NbRhP (Pnma), neutral missing niobium atom (v_Nb), 24-atom simulation cell, with respect to the elemental phases
functional: PBEsol
ΔE_f: 1.69 eV